Relaxed structures from a DFT study of Ta(NtBu)(NEt2)3 adsorbed on bare β-Si3N4(0001)

They can include metastable forms and reference structures, such as a clean host or a free molecule. Learned potentials proposed many of the starting structures, and made any amorphous part.

A slab (C16H57N64Si45Ta), relaxed in r2SCAN+rVV10 with the first 60 atoms held:
183
Lattice="13.1581 0 0 -6.5791 11.3953 0 0 0 31" pbc="T T F"
H 10.907 0.976 5
H 6.859 1.361 5
H 1.971 1.461 5
H 4.328 4.775 5
H 0.28 5.159 5
H 8.55 5.26 5
H -2.251 8.573 5
H 6.859 8.957 5
H 1.971 9.058 5
H 4.546 1.866 5.36
H -0.657 2.727 5.36
H 9.268 3.005 5.359
H -2.033 5.664 5.36
H 5.922 6.525 5.36
H 2.689 6.803 5.359
H 4.546 9.463 5.36
H -0.657 10.323 5.36
H -3.89 10.602 5.359
N 8.772 0 6.197
Si 10.487 0.212 6.197
Si 7.731 1.379 6.197
Si 1.52 2.207 6.197
N -0.203 2.392 6.197
N 4.609 2.426 6.197
N 8.752 2.779 6.197
N 2.193 3.798 6.197
Si 3.908 4.011 6.197
Si 1.152 5.177 6.197
Si 8.099 6.006 6.197
N -1.97 6.225 6.197
N 6.376 6.191 6.197
N 2.173 6.577 6.197
N -4.386 7.597 6.197
Si -2.672 7.809 6.197
Si 7.731 8.975 6.197
Si 1.52 9.804 6.197
N -0.203 9.989 6.197
N 4.609 10.023 6.197
N -4.406 10.375 6.197
N 4.386 0 7.649
N 10.985 1.02 7.649
N 1.97 1.372 7.649
N 6.782 1.406 7.649
Si 5.059 1.591 7.649
Si -1.152 2.42 7.649
Si 9.251 3.586 7.649
N -2.193 3.799 7.649
N 4.406 4.818 7.649
N 0.203 5.205 7.649
N 8.549 5.171 7.649
Si -1.52 5.389 7.649
Si 5.427 6.218 7.649
Si 2.672 7.384 7.649
N 4.386 7.597 7.649
N -2.173 8.617 7.649
N 1.97 8.969 7.649
N 6.782 9.003 7.649
Si 5.059 9.188 7.649
Si -1.152 10.017 7.649
Si -3.908 11.183 7.649
N 8.771 0 9.124
Si 10.499 0.187 9.069
Si 7.736 1.4 9.072
Si 1.504 2.219 9.076
N -0.225 2.352 9.105
N 4.653 2.427 9.114
N 8.737 2.811 9.107
Si 3.925 4.002 9.128
Si 1.153 5.212 9.118
Si 8.071 6.005 9.061
N -1.95 6.212 9.096
N 6.357 6.171 9.094
N 2.16 6.62 9.116
N -4.387 7.601 9.138
Si -2.656 7.784 9.063
Si 7.747 9.013 9.068
Si 1.494 9.801 9.07
N -0.228 9.958 9.114
N 4.649 10.016 9.114
N -4.415 10.422 9.114
N 2.185 3.812 9.15
N 10.908 1.018 10.547
N 6.805 1.322 10.545
N 2.051 1.455 10.545
N 8.613 5.214 10.515
N -2.243 8.642 10.524
N 6.807 8.948 10.533
N 2.037 9.031 10.537
N 4.397 0.013 10.605
Si -1.146 2.389 10.626
Si 9.26 3.587 10.619
N 10.97 3.77 10.586
N 4.353 4.846 10.594
N 0.196 5.179 10.582
Si -1.528 5.361 10.596
Si 5.419 6.208 10.594
Si 2.675 7.378 10.64
N 4.394 7.601 10.605
Si 5.076 9.178 10.631
Si -1.167 10.023 10.631
Si -3.894 11.226 10.626
Si 5.053 1.623 10.658
Si 7.971 6.172 11.743
Si 7.956 1.45 11.772
Si 1.401 2.419 11.786
Si -2.742 7.608 11.753
Si -5.219 9.073 11.775
Si 1.337 9.937 11.777
Si 3.872 11.357 11.785
N -0.193 2.331 11.997
N 4.655 2.458 12.035
N 8.782 2.799 12.032
Si 3.994 3.951 12.048
Si 1.146 5.333 12.018
N -2.089 6.168 11.966
N 6.397 6.23 11.963
N 2.137 6.637 12.03
N -0.244 9.943 12.047
N -4.362 10.396 12.016
N 4.651 9.981 12.06
N 2.19 3.869 12.303
N -4.394 7.625 12.273
N 2.193 11.38 12.261
H 4.435 6.723 12.949
H -0.007 7.383 13.023
H 6.865 3.755 13.274
H 1.366 0.924 13.613
H -1.592 4.72 13.561
N 4.313 4.747 13.731
N 0.393 5.413 13.721
H 3.151 1.108 13.769
H -0.412 3.462 13.852
C 4.408 6.238 13.915
C -0.079 6.841 13.962
C -0.707 4.464 14.145
H -1.135 6.769 14.209
C 2.229 0.831 14.288
C 6.676 3.908 14.332
H 3.435 6.611 14.313
H 6.451 6.739 14.27
H 4.826 2.882 14.457
H -4.292 11.163 14.52
C 5.189 3.895 14.615
Ta 2.326 4.706 14.615
H 7.175 4.821 14.653
C 5.503 6.796 14.795
H 1.69 7.793 14.759
H 7.134 3.074 14.872
C 0.639 7.641 15.018
H 5.282 7.853 14.961
H 0.174 8.631 15.058
N 2.054 3.059 15.153
H -0.159 1.585 15.417
C 2.003 1.674 15.54
C -1.017 4.531 15.627
H 4.978 4.166 15.655
H -1.829 3.833 15.841
H 5.586 6.309 15.763
H -1.345 5.523 15.946
H 0.577 7.185 16.004
H 3.413 7.33 16.049
C 0.628 1.353 16.136
H 4.092 1.567 16.129
H -0.161 4.237 16.235
H 0.571 0.289 16.379
N 2.527 5.475 16.478
C 3.109 1.369 16.559
H 3.067 0.315 16.84
C 3.045 6.782 16.911
H 0.447 1.923 17.05
H 1.701 3.765 17.327
H 2.229 7.392 17.315
H 2.995 1.972 17.46
C 2.118 4.705 17.671
H 4.901 5.953 17.702
H 0.222 5.719 17.983
C 4.154 6.705 17.961
H 4.656 7.671 18.027
H 3.003 4.458 18.27
C 1.093 5.404 18.56
H 3.771 6.463 18.953
H 1.497 6.278 19.07
H 0.752 4.706 19.327

The free adsorbate (C16H39N4Ta), relaxed in r2SCAN+rVV10:
60
C16H39N4Ta
Ta -0.086 0.164 -0.116
C 0.428 -3.437 1.45
C -0.319 -3.024 0.176
C 0.358 -3.662 -1.043
C -1.775 -3.498 0.258
N -0.285 -1.597 0.043
H 1.459 -3.081 1.413
H 0.437 -4.524 1.562
H -0.051 -3.002 2.329
H 0.329 -4.753 -0.98
H 1.401 -3.346 -1.104
H -0.147 -3.352 -1.96
H -2.315 -3.222 -0.65
H -2.275 -3.03 1.108
H -1.826 -4.583 0.376
C 3.026 -1.06 -2.415
C 2.771 -0.412 -1.059
N 1.647 0.52 -1.045
C 1.811 1.689 -1.904
C 2.947 2.616 -1.483
H 3.354 -0.335 -3.161
H 2.117 -1.541 -2.781
H 3.808 -1.818 -2.331
H 3.685 0.092 -0.716
H 2.558 -1.19 -0.322
H 0.87 2.248 -1.899
H 1.958 1.383 -2.949
H 3.92 2.133 -1.584
H 2.832 2.923 -0.441
H 2.958 3.511 -2.109
C -1.513 3.162 -0.3
C -2.211 2.176 -1.218
N -1.66 0.827 -1.176
C -2.479 -0.099 -1.964
C -3.751 -0.545 -1.252
H -1.584 2.847 0.742
H -1.968 4.149 -0.396
H -0.454 3.271 -0.551
H -2.164 2.548 -2.254
H -3.277 2.157 -0.954
H -2.736 0.38 -2.921
H -1.878 -0.978 -2.204
H -4.407 0.297 -1.024
H -4.315 -1.245 -1.872
H -3.494 -1.043 -0.316
C -1.912 0.991 3.282
C -0.592 0.312 2.928
N 0.033 0.887 1.742
C 0.854 2.062 2.024
C 2.244 1.707 2.539
H -2.343 0.559 4.188
H -2.627 0.867 2.466
H -1.777 2.061 3.453
H -0.771 -0.749 2.742
H 0.095 0.373 3.783
H 0.961 2.657 1.112
H 0.339 2.715 2.743
H 2.82 2.608 2.766
H 2.19 1.105 3.448
H 2.781 1.132 1.783
